Relaxed structures from a DFT study of a neutral Si atom on Sb's site in clean AlSb(110)

They can include metastable forms and reference structures, such as a clean host or a free molecule. Learned potentials proposed many of the starting structures, and made any amorphous part.

A slab (Al54H12Sb53Si, net moment 1 μB), relaxed in r2SCAN+rVV10 with the first 24 atoms held:
120
Lattice="13.0637 0 0 0 12.3166 0 0 0 32.5" pbc="T T F"
H 2.177 3.626 6
H 6.532 3.626 6
H 10.886 3.626 6
H 2.177 9.784 6
H 6.532 9.784 6
H 10.886 9.784 6
H 0 0.912 6.114
H 4.355 0.912 6.114
H 8.709 0.912 6.114
H 0 7.071 6.114
H 4.355 7.071 6.114
H 8.709 7.071 6.114
Al 0 0 7.404
Al 4.355 0 7.404
Al 8.709 0 7.404
Sb 2.177 4.619 7.404
Sb 6.532 4.619 7.404
Sb 10.886 4.619 7.404
Al 0 6.158 7.404
Al 4.355 6.158 7.404
Al 8.709 6.158 7.404
Sb 2.177 10.777 7.404
Sb 6.532 10.777 7.404
Sb 10.886 10.777 7.404
Al 2.177 2.992 9.535
Al 6.532 2.994 9.537
Al 10.887 2.994 9.537
Al 2.177 9.152 9.537
Al 6.532 9.152 9.537
Al 10.886 9.152 9.537
Sb 0 1.456 9.615
Sb 4.355 1.456 9.615
Sb 8.709 1.457 9.615
Sb 0 7.616 9.614
Sb 4.355 7.616 9.614
Sb 8.709 7.614 9.615
Sb 2.177 4.53 11.726
Sb 6.532 4.529 11.732
Sb 10.887 4.529 11.732
Sb 2.177 10.688 11.731
Sb 6.533 10.687 11.731
Sb 10.886 10.687 11.731
Al 0 6.068 11.771
Al 4.355 6.068 11.771
Al 8.709 6.067 11.773
Al -0.001 12.226 11.772
Al 4.355 12.226 11.772
Al 8.709 12.227 11.772
Sb 0 1.453 13.938
Sb 4.355 1.453 13.938
Sb 8.709 1.455 13.937
Al 2.177 2.992 13.91
Al 6.532 2.994 13.921
Al 10.887 2.994 13.921
Sb 0 7.613 13.936
Sb 4.355 7.613 13.936
Sb 8.709 7.61 13.939
Al 2.177 9.152 13.919
Al 6.533 9.151 13.918
Al 10.885 9.151 13.918
Sb 2.177 4.531 16.092
Sb 6.531 4.529 16.109
Sb 10.887 4.529 16.109
Al 0 6.07 16.105
Al 4.355 6.07 16.105
Al 8.709 6.068 16.11
Sb 2.177 10.687 16.106
Sb 6.533 10.686 16.105
Sb 10.885 10.686 16.105
Al -0.001 12.225 16.107
Al 4.356 12.225 16.107
Al 8.709 12.228 16.105
Sb 0 1.453 18.275
Sb 4.354 1.453 18.275
Sb 8.709 1.461 18.27
Al 2.177 2.994 18.274
Al 6.53 2.997 18.3
Al 10.889 2.997 18.3
Sb -0.001 7.618 18.272
Sb 4.355 7.618 18.272
Sb 8.709 7.615 18.278
Al 2.177 9.157 18.297
Al 6.533 9.157 18.297
Al 10.886 9.157 18.297
Al 0.002 6.072 20.435
Al 4.353 6.072 20.435
Al 8.709 6.069 20.444
Al 0.003 12.232 20.447
Al 4.352 12.232 20.448
Al 8.709 12.239 20.438
Sb 2.177 4.52 20.457
Sb 6.53 4.519 20.497
Sb 10.889 4.519 20.497
Sb 2.177 10.673 20.497
Sb 6.535 10.684 20.49
Sb 10.884 10.684 20.49
Sb 0.007 1.488 22.623
Sb 4.348 1.488 22.623
Sb 8.709 1.488 22.616
Sb 4.365 7.642 22.609
Sb 8.709 7.637 22.62
Sb 13.053 7.642 22.609
Al 6.528 3.034 22.745
Al 10.891 3.034 22.745
Al 2.177 3.059 22.724
Al 2.177 9.18 22.743
Al 6.537 9.199 22.736
Al 10.881 9.199 22.736
Al 4.38 5.611 24.298
Al 8.709 5.609 24.307
Al 13.039 5.611 24.298
Al 0 11.758 24.281
Al 4.354 11.758 24.281
Al 8.709 11.765 24.284
Si 2.178 4.646 24.596
Sb 6.537 4.324 25.105
Sb 10.882 4.324 25.105
Sb 2.177 10.492 25.083
Sb 6.534 10.497 25.083
Sb 10.885 10.497 25.083

A slab (Al54H12Sb53Si, net moment 1 μB), relaxed in r2SCAN+rVV10 with the first 24 atoms held:
120
Lattice="13.0637 0 0 0 12.3166 0 0 0 32.5" pbc="T T F"
H 2.177 3.626 6
H 6.532 3.626 6
H 10.886 3.626 6
H 2.177 9.784 6
H 6.532 9.784 6
H 10.886 9.784 6
H 0 0.912 6.114
H 4.355 0.912 6.114
H 8.709 0.912 6.114
H 0 7.071 6.114
H 4.355 7.071 6.114
H 8.709 7.071 6.114
Al 0 0 7.404
Al 4.355 0 7.404
Al 8.709 0 7.404
Sb 2.177 4.619 7.404
Sb 6.532 4.619 7.404
Sb 10.886 4.619 7.404
Al 0 6.158 7.404
Al 4.355 6.158 7.404
Al 8.709 6.158 7.404
Sb 2.177 10.777 7.404
Sb 6.532 10.777 7.404
Sb 10.886 10.777 7.404
Al 2.178 2.995 9.537
Al 6.532 2.995 9.537
Al 10.886 2.994 9.538
Al 2.178 9.152 9.538
Al 6.532 9.152 9.538
Al 10.887 9.153 9.537
Sb 0.001 1.458 9.614
Sb 4.355 1.457 9.614
Sb 8.709 1.458 9.614
Sb 0 7.616 9.614
Sb 4.355 7.615 9.616
Sb 8.709 7.616 9.614
Sb 2.178 4.532 11.728
Sb 6.532 4.532 11.728
Sb 10.886 4.53 11.731
Sb 2.177 10.689 11.73
Sb 6.532 10.689 11.73
Sb 10.886 10.691 11.728
Al -0.001 6.071 11.773
Al 4.355 6.071 11.778
Al 8.71 6.071 11.773
Al 0 12.229 11.774
Al 4.355 12.228 11.773
Al 8.709 12.229 11.774
Sb 0.001 1.458 13.937
Sb 4.355 1.458 13.935
Sb 8.708 1.458 13.937
Al 2.178 2.999 13.919
Al 6.532 2.999 13.919
Al 10.887 2.998 13.923
Sb 4.355 7.617 13.944
Sb 8.711 7.617 13.935
Sb 13.062 7.617 13.935
Al 2.177 9.156 13.921
Al 6.532 9.156 13.921
Al 10.887 9.16 13.92
Sb 2.178 4.54 16.097
Sb 6.531 4.54 16.097
Sb 10.886 4.534 16.107
Al -0.001 6.079 16.109
Al 4.355 6.081 16.126
Al 8.71 6.079 16.109
Sb 2.178 10.694 16.103
Sb 6.531 10.693 16.103
Sb 10.887 10.7 16.102
Al 0.003 12.237 16.113
Al 4.355 12.234 16.11
Al 8.707 12.237 16.113
Sb 0.011 1.471 18.276
Sb 4.355 1.467 18.269
Sb 8.698 1.471 18.276
Al 2.186 3.022 18.299
Al 6.523 3.022 18.299
Al 10.886 3.002 18.302
Sb 0.002 7.633 18.268
Sb 4.355 7.622 18.295
Sb 8.707 7.633 18.268
Al 2.186 9.174 18.308
Al 6.523 9.174 18.308
Al 10.886 9.172 18.297
Al 0.005 6.084 20.438
Al 8.704 6.084 20.437
Al 4.355 12.243 20.444
Sb 10.886 4.533 20.485
Sb 2.206 4.568 20.468
Sb 6.503 4.568 20.468
Sb 2.185 10.679 20.507
Sb 6.524 10.679 20.507
Sb 10.886 10.714 20.476
Al 0.018 12.248 20.451
Al 8.692 12.249 20.452
Al 4.354 6.198 20.58
Si 4.354 7.733 22.505
Sb 0.012 1.509 22.619
Sb 4.355 1.506 22.614
Sb 8.697 1.509 22.62
Sb 0.02 7.697 22.572
Sb 8.689 7.697 22.572
Al 10.887 3.048 22.738
Al 2.186 3.081 22.714
Al 6.524 3.081 22.713
Al 2.318 9.098 22.729
Al 6.39 9.097 22.73
Al 10.886 9.221 22.719
Al 4.352 5.868 24.064
Al 8.74 5.656 24.23
Al 13.035 5.656 24.23
Al 0.022 11.756 24.26
Al 4.354 11.761 24.269
Al 8.687 11.756 24.26
Sb 2.232 4.525 24.963
Sb 6.477 4.528 24.961
Sb 2.188 10.481 25.047
Sb 6.521 10.481 25.046
Sb 10.887 4.373 25.071
Sb 10.886 10.523 25.056

A slab (Al54H12Sb53Si, net moment 0.7 μB), relaxed in r2SCAN+rVV10 with the first 24 atoms held:
120
Lattice="13.0637 0 0 0 12.3166 0 0 0 32.5" pbc="T T F"
H 2.177 3.626 6
H 6.532 3.626 6
H 10.886 3.626 6
H 2.177 9.784 6
H 6.532 9.784 6
H 10.886 9.784 6
H 0 0.912 6.114
H 4.355 0.912 6.114
H 8.709 0.912 6.114
H 0 7.071 6.114
H 4.355 7.071 6.114
H 8.709 7.071 6.114
Al 0 0 7.404
Al 4.355 0 7.404
Al 8.709 0 7.404
Sb 2.177 4.619 7.404
Sb 6.532 4.619 7.404
Sb 10.886 4.619 7.404
Al 0 6.158 7.404
Al 4.355 6.158 7.404
Al 8.709 6.158 7.404
Sb 2.177 10.777 7.404
Sb 6.532 10.777 7.404
Sb 10.886 10.777 7.404
Al 2.177 2.997 9.542
Al 6.532 2.996 9.539
Al 10.886 2.996 9.539
Al 2.177 9.152 9.538
Al 6.531 9.153 9.538
Al 10.887 9.153 9.538
Sb 0 1.459 9.613
Sb 4.354 1.459 9.613
Sb 8.709 1.458 9.614
Sb 0 7.615 9.614
Sb 4.354 7.615 9.614
Sb 8.709 7.616 9.613
Sb 2.177 4.53 11.738
Sb 6.533 4.532 11.731
Sb 10.885 4.532 11.731
Sb 2.177 10.691 11.727
Sb 6.531 10.691 11.729
Sb 10.887 10.691 11.729
Al 0.001 6.071 11.775
Al 4.354 6.071 11.775
Al 8.709 6.075 11.775
Al 0 12.231 11.773
Al 4.354 12.232 11.773
Al 8.709 12.23 11.773
Sb 0.002 1.461 13.935
Sb 4.353 1.461 13.935
Sb 8.709 1.456 13.938
Al 2.177 3.006 13.942
Al 6.531 3 13.925
Al 10.887 3 13.925
Sb 0.001 7.619 13.935
Sb 4.353 7.619 13.936
Sb 8.709 7.624 13.937
Al 2.177 9.162 13.921
Al 6.528 9.163 13.924
Al 10.89 9.163 13.924
Sb 2.177 4.523 16.134
Sb 6.526 4.541 16.102
Sb 10.892 4.541 16.102
Al 0.014 6.081 16.113
Al 4.34 6.081 16.113
Al 8.709 6.075 16.105
Sb 2.177 10.7 16.102
Sb 6.52 10.699 16.108
Sb 10.898 10.699 16.108
Al 8.709 12.23 16.113
Al 0.008 12.255 16.121
Al 4.346 12.255 16.121
Sb 0.034 1.509 18.265
Sb 4.32 1.509 18.265
Sb 8.709 1.482 18.259
Al 6.521 3.015 18.305
Al 10.897 3.015 18.305
Sb 0.01 7.605 18.289
Sb 4.344 7.605 18.289
Sb 8.709 7.633 18.26
Al 2.177 9.161 18.293
Al 6.517 9.156 18.298
Al 10.901 9.156 18.298
Al 2.177 3.138 18.457
Al 0.167 5.983 20.429
Al 4.188 5.983 20.429
Al 8.709 6.09 20.43
Al 0 12.273 20.423
Al 4.354 12.273 20.423
Al 8.709 12.256 20.427
Si 2.177 4.559 20.454
Sb 6.5 4.571 20.469
Sb 10.918 4.571 20.469
Sb 2.177 10.707 20.472
Sb 6.528 10.705 20.466
Sb 10.891 10.705 20.466
Al 2.177 3.213 22.531
Sb 0.012 7.66 22.548
Sb 4.343 7.66 22.547
Sb 8.709 1.528 22.582
Sb 0.034 1.56 22.564
Sb 4.321 1.56 22.564
Sb 8.709 7.68 22.589
Al 6.523 3.073 22.706
Al 10.895 3.073 22.706
Al 2.177 9.221 22.729
Al 6.515 9.214 22.711
Al 10.903 9.214 22.711
Al 0.017 11.84 24.233
Al 4.337 11.839 24.233
Al 8.709 11.8 24.242
Al 8.709 5.639 24.259
Al 0.006 5.654 24.251
Al 4.347 5.654 24.251
Sb 2.177 4.356 24.987
Sb 6.526 4.383 25.048
Sb 10.891 4.383 25.048
Sb 6.513 10.561 25.029
Sb 10.905 10.561 25.029
Sb 2.177 10.562 25.051

A slab (Al54H12Sb53Si, net moment 0.4 μB), relaxed in r2SCAN+rVV10 with the first 24 atoms held:
120
Lattice="13.0637 0 0 0 12.3166 0 0 0 32.5" pbc="T T F"
H 2.177 3.626 6
H 6.532 3.626 6
H 10.886 3.626 6
H 2.177 9.784 6
H 6.532 9.784 6
H 10.886 9.784 6
H 0 0.912 6.114
H 4.355 0.912 6.114
H 8.709 0.912 6.114
H 0 7.071 6.114
H 4.355 7.071 6.114
H 8.709 7.071 6.114
Al 0 0 7.404
Al 4.355 0 7.404
Al 8.709 0 7.404
Sb 2.177 4.619 7.404
Sb 6.532 4.619 7.404
Sb 10.886 4.619 7.404
Al 0 6.158 7.404
Al 4.355 6.158 7.404
Al 8.709 6.158 7.404
Sb 2.177 10.777 7.404
Sb 6.532 10.777 7.404
Sb 10.886 10.777 7.404
Al 2.178 2.997 9.539
Al 6.532 2.997 9.539
Al 10.886 2.996 9.538
Al 2.179 9.153 9.538
Al 6.531 9.153 9.538
Al 10.886 9.156 9.539
Sb 0.001 1.459 9.613
Sb 4.355 1.459 9.612
Sb 8.709 1.459 9.613
Sb -0.001 7.616 9.614
Sb 4.355 7.613 9.619
Sb 8.71 7.616 9.614
Sb 2.179 4.534 11.728
Sb 6.53 4.534 11.728
Sb 10.887 4.529 11.732
Sb 2.179 10.69 11.728
Sb 6.531 10.69 11.728
Sb 10.887 10.696 11.729
Al 0.001 6.073 11.776
Al 4.355 6.079 11.792
Al 8.709 6.073 11.776
Al 0.004 12.234 11.775
Al 4.355 12.233 11.772
Al 8.705 12.234 11.775
Sb 0.012 1.462 13.94
Sb 4.355 1.463 13.933
Sb 8.697 1.462 13.941
Al 2.186 3.019 13.932
Al 6.523 3.019 13.932
Al 10.887 2.992 13.924
Sb 0.006 7.622 13.934
Sb 8.704 7.622 13.934
Al 2.192 9.162 13.925
Al 6.518 9.162 13.925
Al 10.887 9.156 13.916
Sb 4.355 7.605 13.964
Sb 10.887 4.547 16.091
Sb 2.213 4.577 16.097
Sb 6.498 4.577 16.097
Al 0.011 6.081 16.112
Al 8.7 6.081 16.112
Sb 2.189 10.67 16.124
Sb 6.521 10.669 16.125
Sb 10.887 10.701 16.092
Al 0.018 12.222 16.106
Al 4.355 12.227 16.099
Al 8.692 12.222 16.106
Al 4.355 6.209 16.263
Sb 0.008 1.481 18.248
Sb 4.355 1.481 18.249
Sb 8.703 1.481 18.248
Si 4.355 7.64 18.243
Sb 0.033 7.659 18.25
Sb 8.677 7.659 18.25
Al 2.182 3.037 18.278
Al 6.53 3.037 18.278
Al 10.888 3.016 18.28
Al 2.345 9.054 18.286
Al 6.366 9.054 18.287
Al 10.887 9.164 18.281
Al 4.356 6.231 20.25
Sb 2.212 4.588 20.447
Sb 6.499 4.588 20.447
Al 0.01 6.105 20.406
Al 8.703 6.104 20.406
Sb 2.189 10.681 20.431
Sb 6.523 10.681 20.431
Al 0.019 12.246 20.407
Al 8.693 12.246 20.407
Al 4.356 12.251 20.418
Sb 10.888 4.555 20.46
Sb 10.888 10.711 20.458
Sb 4.356 7.683 22.527
Sb 0.015 1.527 22.562
Sb 4.356 1.528 22.573
Sb 8.698 1.527 22.562
Sb 0.007 7.688 22.575
Sb 8.706 7.688 22.575
Al 2.188 3.096 22.689
Al 6.524 3.096 22.689
Al 10.888 3.065 22.701
Al 2.191 9.242 22.705
Al 6.522 9.243 22.705
Al 10.888 9.233 22.711
Al 13.062 5.65 24.243
Al 4.357 5.665 24.214
Al 8.714 5.65 24.243
Al 0.011 11.816 24.247
Al 8.702 11.816 24.247
Al 4.357 11.814 24.254
Sb 2.186 4.399 25.032
Sb 6.527 4.398 25.033
Sb 10.888 4.377 25.041
Sb 10.888 10.562 25.04
Sb 2.181 10.547 25.051
Sb 6.532 10.547 25.051

A slab (Al54H12Sb53Si, net moment 0.2 μB), relaxed in r2SCAN+rVV10 with the first 24 atoms held:
120
Lattice="13.0637 0 0 0 12.3166 0 0 0 32.5" pbc="T T F"
H 2.177 3.626 6
H 6.532 3.626 6
H 10.886 3.626 6
H 2.177 9.784 6
H 6.532 9.784 6
H 10.886 9.784 6
H 0 0.912 6.114
H 4.355 0.912 6.114
H 8.709 0.912 6.114
H 0 7.071 6.114
H 4.355 7.071 6.114
H 8.709 7.071 6.114
Al 0 0 7.404
Al 4.355 0 7.404
Al 8.709 0 7.404
Sb 2.177 4.619 7.404
Sb 6.532 4.619 7.404
Sb 10.886 4.619 7.404
Al 0 6.158 7.404
Al 4.355 6.158 7.404
Al 8.709 6.158 7.404
Sb 2.177 10.777 7.404
Sb 6.532 10.777 7.404
Sb 10.886 10.777 7.404
Al 2.186 3.011 9.548
Al 6.524 3.011 9.548
Al 10.886 2.988 9.536
Al 10.887 9.147 9.532
Al 2.194 9.153 9.537
Al 6.515 9.153 9.537
Sb 0.01 1.458 9.617
Sb 4.355 1.459 9.612
Sb 8.699 1.458 9.617
Sb 0.006 7.618 9.612
Sb 4.355 7.594 9.631
Sb 8.703 7.618 9.612
Sb 10.887 4.538 11.717
Sb 2.212 4.568 11.723
Sb 6.497 4.567 11.723
Sb 2.189 10.66 11.746
Sb 6.52 10.66 11.747
Sb 10.887 10.693 11.718
Al 0.011 6.071 11.773
Al 8.699 6.071 11.773
Al 0.018 12.213 11.767
Al 4.355 12.218 11.761
Al 8.691 12.213 11.767
Al 4.355 6.2 11.918
Sb 0.008 1.466 13.914
Sb 4.355 1.467 13.916
Sb 8.702 1.466 13.914
Al 2.181 3.023 13.898
Al 6.529 3.023 13.898
Al 10.887 3 13.899
Sb 0.033 7.645 13.914
Si 4.355 7.623 13.906
Sb 8.677 7.645 13.914
Al 2.346 9.04 13.902
Al 6.364 9.04 13.902
Al 10.887 9.15 13.9
Al 4.355 6.218 15.911
Sb 2.189 10.676 16.043
Sb 6.521 10.676 16.043
Sb 2.212 4.583 16.064
Sb 6.498 4.583 16.064
Sb 10.887 4.552 16.074
Al 0.01 6.087 16.066
Al 8.7 6.087 16.066
Sb 10.887 10.707 16.073
Al 0.019 12.228 16.072
Al 4.355 12.233 16.082
Al 8.691 12.228 16.072
Sb 0.013 1.486 18.224
Sb 4.355 1.487 18.234
Sb 8.698 1.486 18.224
Al 2.187 3.045 18.247
Al 6.523 3.045 18.247
Sb 0.007 7.645 18.232
Sb 4.355 7.629 18.196
Sb 8.704 7.645 18.232
Al 10.887 3.017 18.258
Al 2.192 9.188 18.258
Al 6.518 9.188 18.258
Al 10.887 9.18 18.265
Al 0.001 6.108 20.401
Al 4.355 6.114 20.38
Al 8.71 6.108 20.401
Sb 10.887 10.72 20.45
Al 0.006 12.273 20.401
Al 4.355 12.272 20.407
Al 8.705 12.273 20.401
Sb 10.887 4.549 20.451
Sb 2.18 4.555 20.451
Sb 6.531 4.555 20.451
Sb 2.179 10.714 20.453
Sb 6.532 10.714 20.453
Sb 0.002 1.525 22.576
Sb 4.355 1.526 22.58
Sb 8.709 1.525 22.576
Sb -0.001 7.684 22.572
Sb 4.355 7.683 22.558
Sb 8.711 7.684 22.572
Al 2.179 3.079 22.704
Al 6.532 3.079 22.704
Al 10.887 3.076 22.705
Al 2.179 9.235 22.702
Al 6.532 9.236 22.702
Al 10.887 9.24 22.701
Al 4.356 5.655 24.24
Al 8.713 5.652 24.248
Al 13.062 5.652 24.248
Al 0.003 11.807 24.25
Al 8.709 11.807 24.25
Al 4.355 11.805 24.252
Sb 2.179 4.39 25.044
Sb 6.532 4.391 25.044
Sb 10.887 4.383 25.048
Sb 2.178 10.537 25.048
Sb 6.533 10.538 25.047
Sb 10.887 10.542 25.046
